First-principles data

When chromium monoselenide (CrSe) [#129] is calculated with r²SCAN, the maximum local moment m_max is 3.41 μB, the magnetic polarization J is 0.00 T and the ferromagnetic stabilization energy relative to the lowest competing magnetic order is -109 meV per magnetic atom. In the lab, CrSe (phase not stated) shows an ordered moment of 2.9 μB (for Cr, in the basal plane, only the component perpendicular to c; non-collinear umbrella structure, total moment is larger, neutron diffraction). We ran r²SCAN on Cu₇Fe₁₀TcO₂₄ [#12] and found that its B0 is 173 GPa.